DFT results

Y-doped tetragonal ZrO2 (P42/nmc, 12.5% cation substitution, 3.12% of O sites vacant for charge compensation) with dopants sequentially filling adjacent cation planes perpendicular to the b axis of the polar phase, stress-free, Zr28Y4O62 cell; GGA-PBEsol (remark: the same calculation in r2SCAN+rVV10 missed its lab check; the polar phase is strongly distorted); ΔE relative to the polar Pca2_1 phase -20.8 meV per formula unit
HCHO adsorbed on bare Co(0001), coverage 1.19 per nm², intact; vdW-DF2 (remark: the same calculation in r2SCAN+rVV10 missed its lab check); adsorption energy (negative if bound) -0.54 eV
a Si dangling bond (backed by three O) with added SH near the interface of SiO2 on the polar faces of 4H-SiC, 4.6 Å into the amorphous SiO2 from interface 1, the Si face, (0001), of 4H-SiC against SiO2; HSE (remark: one site in one model); net spin magnetic moment in charge state 0 0.00 Bohr magnetons
Cd-doped polar orthorhombic HfO2 (Pca2₁) with Cd on 3.12% of cation sites and charge-compensating vacancies on 1.56% of O sites, stress-free, one quasi-random Hf31CdO63 cell, uniform polarization reversal through the tetragonal structure; r2SCAN+rVV10; V_TS per cation 33.28 Å³; calculated band gap E_g (at the transition state) 4.12 eV
3.12 cat.% Y + 3.12 cat.% Gd co-doped tetragonal Hf0.5Zr0.5O2 (P42/nmc) with compensating O vacancies on 1.56% of O sites, stress-free, one quasi-random Hf15Zr15YGdO63 cell; r2SCAN+rVV10 (remark: not checked against measurements); shortest pseudocubic lattice parameter 5.083 angstrom; intermediate edge length of the pseudocubic cell 5.093 angstrom; longest cell edge in the pseudocubic setting 5.170 angstrom
indium gallium oxide (amorphous, 3 In per 1 Ga), O atom (bonded to 2 In and 1 Ga; 3.13 Å from the defect) at an O vacancy (charge +2; the missing O was bonded to 2 In and 1 Ga; nearest metals In at 2.1 Å, Ga at 2.4 Å, In at 2.8 Å, In at 3.1 Å and In at 3.5 Å); LAK on r2SCAN geometries (remark: such values missed their lab check; a learned potential made the glass; includes a lasting rearrangement of the glass); nuclear quadrupole coupling constant C_Q of ¹⁷O 4.16 MHz
NO-covered Si-terminated C54-TiSi2(111), 1.36 nm² cell; rev-vdW-DF2 (remark: not checked against measurements; at best metastable in rev-vdW-DF2; lies above a mixture of thinner and denser layers in rev-vdW-DF2); ΔE_ads per adsorbate (mean, 5.9 nm^-2, negative = exothermic) -2.33 eV
Ga adatom on a free-standing 1H-MoS2 monolayer containing a single top-layer S vacancy, where it lands from above, in a periodic sheet of 80 atoms; r2SCAN+rVV10; E_HOMO vs. vacuum level on the side with the atom -5.40 eV; ε_LUMO relative to E_vac on the atom's side -4.86 eV